Calculated properties

| Formula | Case | Method | Remark | Isotropic hyperfine parameter a for ²⁷Al [MHz] | ²⁷Al dipolar hyperfine coupling b (A_∥ = a_iso + 2b) [MHz] |
|---|---|---|---|---|---|
| AlN | carbon in an interstitial position (C_i), charge 0, spin 1, about Cs symmetry, nucleus: Al with 4 N at 1.92 to 1.96 Å, 2.49 Å from the atom with the most spin | DD-PBE0 on HSE06 geometries | the ground state is unsure; the isotropic part lacks core polarization | -3.96 | 1.75 |
| sapphire (Al2O3) | carbon–vacancy defect pair (CAl–VAl), charge +2, spin 2, about C1 symmetry, nucleus: Al with 6 O at 1.82 to 2.05 Å, 1.89 Å from the atom with the most spin | HSE | the ground state is unsure; the isotropic part lacks core polarization | -6.55 | 0.27 |